Computed values

Compound; System; Theory; Remark; Result
aqueous cleavage of the Ti-N bond of Ti(NH2)3-NHTi(NH2)3 (a cluster model of a nitrogen-rich nitride of Ti) by H2O2 (keeping its O-O bond); 3 further explicit waters, etchant at 1 mol/L, a path on which the metal first binds the new group; ωB97M-V/C-PCM//B3LYP-D4; "this method missed its lab check; the change with temperature is unreliable; another path, with a much lower barrier, may be taken instead; the metal has fewer neighbors than in many solids, so may react far more easily than its film; the metal may hold too few waters; ωB97M-V's barriers on metals are below measured ones; forms with a further bridge, which can be much lower, were left out"; log10 of the per-bond transition state theory rate in s⁻¹ at 80 °C in 1 M etchant 7.1
the aqueous cleavage of the Ge-H bond of GeH2(GeH3)-H (a cluster model of germanium) by HF2⁻; 3 further explicit waters, etchant at 1 mol/L, direct path with no adduct; PBE0-D3(BJ)/SMD//B3LYP-D4; "this method missed its lab check; the change with temperature is unreliable; ωB97M-V's barriers for Ge and SiGe are far above those from measured etch rates"; log10 of the per-bond transition state theory rate in s⁻¹ at 80 °C in 1 M etchant -7.8
aqueous cleavage of the Hf-O bond of Hf(OH)3-OY(OH)2(H2O) (a cluster model of doped or mixed HfO2) by HCl; 3 further explicit waters, etchant at 1 mol/L, its parts already together, a path on which the metal first binds the new group; LC-ωPBE-D3(BJ)/SMD//B3LYP-D4; "this method missed its lab check; the change with temperature is unreliable; the metal has fewer neighbors than in many solids, so may react far more easily than its film; the metal may hold too few waters; ωB97M-V's barriers on metals are below measured ones; forms with a further bridge, which can be much lower, were left out"; common logarithm of the transition-state theory (TST) rate per bond per second with 1 molar pre-associated etchant at 80 °C 1.5
aqueous cleavage of the Si-H bond of Si-H on the dimer of a nine-atom cage cut from Si(100) and capped with H (a cluster model of silicon) by HF2⁻; 3 further explicit waters, etchant at 1 mol/L, associative path; PBE0-D3(BJ)/SMD//B3LYP-D4; "this method missed its lab check; the change with temperature is unreliable"; log10 of the per-bond transition state theory rate in s⁻¹ at 80 °C in 1 M etchant -4.5
H₃PO₄-induced splitting of SiF₃-OSi(OH)₃ (SiO₂ model cluster) at its Si–O bond under aqueous conditions; 3 further explicit waters, etchant at 1 mol/L, associative path; LC-ωPBE-D3(BJ)/SMD//B3LYP-D4; "this method missed its lab check; the change with temperature is unreliable"; "log10 of the per-bond transition state theory rate in s⁻¹ at 80 °C in 1 M etchant 4.7; log10 of the per-bond transition state theory rate in s⁻¹ at 160 °C in 1 M etchant 3.9"
the aqueous cleavage of the Si-N bond of Si(OPO(OH)2)(OH)2-NHSiH3 (a cluster model of nitride in phosphoric acid) by HF2⁻; 3 further explicit waters, etchant at 1 mol/L, associative path; PBE0-D3(BJ)/SMD//B3LYP-D4; "this method missed its lab check; the change with temperature is unreliable; ωB97M-V's Si-N barriers are far below those from measured etch rates"; log10 of the per-bond transition state theory rate in s⁻¹ at 80 °C in 1 M etchant 8.2
aqueous cleavage of the B-N bond of B(NH2)(OH)-NHB(NH2)2 (a cluster model of boron nitride) by HF with H3O⁺; 3 further explicit waters, etchant at 1 mol/L, its parts already together, associative path; r²SCAN-D4/SMD//B3LYP-D4; "this method missed its lab check; the change with temperature is unreliable; probably overstates the barrier, as another protonated group would leave first; rough, as its top isn't a saddle"; common logarithm of the transition-state theory (TST) rate per bond per second with 1 molar pre-associated etchant at 80 °C 3.4
the aqueous cleavage of the Si-O bond of Si(OSiH3)(OH)F-OSiH3 (a cluster model of SiO2) by F⁻; 3 further explicit waters, etchant at 1 mol/L, associative path; DLPNO-CCSD(T)/CBS//B3LYP-D4 plus ωB97M-V/SMD solvation; "this method missed its lab check; the change with temperature is unreliable"; log10 of the per-bond transition state theory rate in s⁻¹ at 80 °C in 1 M etchant -0.2
hydrolysis of the Si–N bond in the silicon nitride cluster model Si(NH₂)₂F-NH₂ by water in aqueous solution; 3 further explicit waters, in pure water, associative path; ωB97M-V/C-PCM//B3LYP-D4; "this method missed its lab check; the change with temperature is unreliable; ωB97M-V's Si-N barriers are far below those from measured etch rates"; "decadic logarithm of the Eyring–Polanyi rate per bond in s⁻¹ at 80 °C in neat water 0.6; decadic logarithm of the Eyring–Polanyi rate per bond in s⁻¹ at 160 °C in neat water 0.9"
aqueous Si–N bond cleavage by HF and H₃O⁺ at a Si(OH)-NH corner site of the Si₄(NH)₆ cage model of silicon nitride (other corners H-terminated); 3 further explicit waters, etchant at 1 mol/L, its parts already together, direct path with no adduct; LC-ωPBE-D3(BJ)/SMD//B3LYP-D4; "this method missed its lab check; the change with temperature is unreliable; ωB97M-V's Si-N barriers are far below those from measured etch rates"; common logarithm of the transition-state theory (TST) rate per bond per second with 1 molar pre-associated etchant at 80 °C 10.8
Si–N bond cleavage by F⁻ in the silicon nitride cluster model Si(NH₂)(OH)₂-NHSiH₃ in aqueous solution; 3 further explicit waters, etchant at 1 mol/L, associative path; PBE0-D3(BJ)/SMD//B3LYP-D4; "this method missed its lab check; the change with temperature is unreliable; ωB97M-V's Si-N barriers are far below those from measured etch rates"; log10 of the per-bond transition state theory rate in s⁻¹ at 80 °C in 1 M etchant 1.3
the aqueous oxidation of the Si-Ge bond of SiH2(OH)-Ge(GeH3)3 (a cluster model of SiGe) by H2O2; 3 further explicit waters, etchant at 1 mol/L, multistep oxidation; ωB97M-V/C-PCM//B3LYP-D4; "this method missed its lab check; the change with temperature is unreliable; ωB97M-V's barriers for Ge and SiGe are far above those from measured etch rates"; log10 of the per-bond transition state theory rate in s⁻¹ at 80 °C in 1 M etchant -3.3
aqueous-phase rupture of the Si–O linkage by the HF₂⁻ ion in a silylated oxide or low-permittivity film modeled as the cluster SiF₃-OSi(CH₃)₃; 3 further explicit waters, etchant at 1 mol/L, associative path; r²SCAN-D4/SMD//B3LYP-D4; "this method missed its lab check; the change with temperature is unreliable; rough, as its top isn't a saddle"; log10 of the per-bond transition state theory rate in s⁻¹ at 80 °C in 1 M etchant 7.2
the aqueous cleavage of the Al-N bond of Al(OH)2(H2O)-NHAl(OH)2(H2O) (a cluster model of AlN) by two HF; 3 further explicit waters, etchant at 1 mol/L, its parts already together, a path on which the metal first binds the new group; ωB97M-V/C-PCM//B3LYP-D4; "this method missed its lab check; the change with temperature is unreliable; rough, as its top isn't a saddle; the metal has fewer neighbors than in many solids, so may react far more easily than its film; the metal may hold too few waters; ωB97M-V's barriers on metals are below measured ones; forms with a further bridge, which can be much lower, were left out"; common logarithm of the transition-state theory (TST) rate per bond per second with 1 molar pre-associated etchant at 80 °C 4.7
aqueous cleavage of the Si-Si bond of Si(SiH3)(CH3)(OH)-SiH3 (a cluster model of silicon with carbon) by OH⁻; 3 further explicit waters, etchant at 1 mol/L, associative path; LC-ωPBE-D3(BJ)/SMD//B3LYP-D4; "this method missed its lab check; the change with temperature is unreliable; B3LYP-D4 and ωB97M-V disagree, so the saddle may be misplaced"; log10 of the per-bond transition state theory rate in s⁻¹ at 80 °C in 1 M etchant 1.8
the aqueous oxidation of the Si-B bond of SiH2(OH)-BH3⁻ (a cluster model of boron-doped silicon) by HO2⁻; 3 further explicit waters, etchant at 1 mol/L, one-step oxidation; PBE0-D3(BJ)/SMD//B3LYP-D4; "this method missed its lab check; the change with temperature is unreliable; continuum solvation is poor at so high a charge"; log10 of the per-bond transition state theory rate in s⁻¹ at 80 °C in 1 M etchant -0.4
hydrolysis of the Si–C bond of Si(OH)F₂-CH₃ (a low-k organosilicate cluster model) in aqueous solution; 3 further explicit waters, in pure water, associative path; DLPNO-CCSD(T)/CBS//B3LYP-D4 plus ωB97M-V/SMD solvation; "this method missed its lab check; the change with temperature is unreliable"; "decadic logarithm of the Eyring–Polanyi rate per bond in s⁻¹ at 80 °C in neat water -14.7; decadic logarithm of the Eyring–Polanyi rate per bond in s⁻¹ at 160 °C in neat water -11.2"
reaction of the HF₂⁻ anion with Si(OH)₃–OSiH₃ (model compound for SiO₂) that cleaves the Si–O linkage in water; 3 further explicit waters, etchant at 1 mol/L, associative path; DLPNO-CCSD(T)/CBS//B3LYP-D4 plus ωB97M-V/SMD solvation; "this method missed its lab check; the change with temperature is unreliable"; log10 of the per-bond transition state theory rate in s⁻¹ at 80 °C in 1 M etchant 3.2
OH⁻-induced Si–H bond rupture in SiH(SiH₃)₂-H (a molecular model of silicon) in aqueous media; 2 further explicit waters, etchant at 1 mol/L, associative path; r²SCAN-D4/SMD//B3LYP-D4; "this method missed its lab check; the change with temperature is unreliable; rough, as its top isn't a saddle"; log10 of the per-bond transition state theory rate in s⁻¹ at 80 °C in 1 M etchant 2.9
the aqueous oxidation of the Si-H bond of Si(GeH3)2F-H (a cluster model of SiGe) by peracetic acid; 3 further explicit waters, etchant at 1 mol/L, multistep oxidation; LC-ωPBE-D3(BJ)/SMD//B3LYP-D4; "this method missed its lab check; the change with temperature is unreliable"; log10 of the per-bond transition state theory rate in s⁻¹ at 80 °C in 1 M etchant -4.4
H₂SO₄-induced rupture of the Zn–O bond of Zn(OH)(H₂O)₂–OZn(OH)(H₂O)₂ in aqueous medium (cluster representing an oxide of In, Ga, Zn or Sn, like IGZO or ITO); 3 further explicit waters, etchant at 1 mol/L, its parts already together, a path on which the metal first binds the new group; LC-ωPBE-D3(BJ)/SMD//B3LYP-D4; "this method missed its lab check; the change with temperature is unreliable; the metal has fewer neighbors than in many solids, so may react far more easily than its film; the metal may hold too few waters; ωB97M-V's barriers on metals are below measured ones; forms with a further bridge, which can be much lower, were left out"; "common logarithm of the transition-state theory (TST) rate per bond per second with 1 molar pre-associated etchant at 80 °C 7.5; common logarithm of the transition-state theory (TST) rate per bond per second with 1 molar pre-associated etchant at 160 °C 8.4"
aqueous cleavage of the Si-H bond of Si(OSiH3)3-H (a cluster model of silicon's native oxide) by water (helped by ethylenediamine); 3 further explicit waters, etchant at 1 mol/L, associative path; LC-ωPBE-D3(BJ)/SMD//B3LYP-D4; "this method missed its lab check; the change with temperature is unreliable"; log10 of the per-bond transition state theory rate in s⁻¹ at 80 °C in 1 M etchant 1.4
H₂SO₄-induced splitting of In(OH)₂(H₂O)-PH₂ (InP model cluster) at its In–P bond under aqueous conditions; 3 further explicit waters, etchant at 1 mol/L, its parts already together, a path on which the metal first binds the new group; PBE0-D3(BJ)/SMD//B3LYP-D4; "this method missed its lab check; the change with temperature is unreliable; the metal has fewer neighbors than in many solids, so may react far more easily than its film; the metal may hold too few waters; ωB97M-V's barriers on metals are below measured ones"; "common logarithm of the transition-state theory (TST) rate per bond per second with 1 molar pre-associated etchant at 80 °C 1.4; common logarithm of the transition-state theory (TST) rate per bond per second with 1 molar pre-associated etchant at 160 °C 3.8"
the aqueous cleavage of the Sn-O bond of Sn(CH3)(OH)2-OSn(OH)2CH3 (a cluster model of a tin-oxo resist) by HBr; 3 further explicit waters, etchant at 1 mol/L, its parts already together, a path on which the metal first binds the new group; r²SCAN-D4/SMD//B3LYP-D4; "this method missed its lab check; the change with temperature is unreliable; rough, as its top isn't a saddle; the metal has fewer neighbors than in many solids, so may react far more easily than its film; the metal may hold too few waters; ωB97M-V's barriers on metals are below measured ones; forms with a further bridge, which can be much lower, were left out"; common logarithm of the transition-state theory (TST) rate per bond per second with 1 molar pre-associated etchant at 80 °C 6.2